Computed values

- Al$_{3}$O$_{3}$N (R-3m, no. 166), V$_{\mathrm{N}}$ center, defect formation energy minimized over growth conditions: r²SCAN with HSE06 band edges (remark: further charges may be stable) formation energy at the VBM for charge state -3 21.52 eV
- Bi3B5O12 (Pnma, orthorhombic), cerium at the bismuth position, Wyckoff position 8d at (0.01, 0.51, 0.6), chemical potential limit that minimizes the defect formation energy: r²SCAN+rVV10 with HSE06 band edges defect formation energy E^f for a mid-gap Fermi level 0.75 eV
- lanthanum titanium oxide (La$_{4}$Ti$_{3}$O$_{12}$) (R-3, no. 148), V$_{\mathrm{O}}$ (q = 0) center, 18f site at (-0.0, 0.44, 0.29), O-rich conditions: r²SCAN formation energy E$_{f}$ 6.06 eV
- hafnium tungsten silicide (HfWSi) (Pnma, no. 62), (100)-oriented surface, Si termination above W: r²SCAN tensile surface stress τ averaged over in-plane directions 2.8 N/m